formula	symmetry	system	method	harmonic mean of the directional hole effective masses [m_0]
YGaInN3	P3m1	in the unit cell of YScInN3	PBE	0.654
Mo3WS8	Pmm2	-0.8% (010) biaxial strain	rev-vdW-DF2	0.721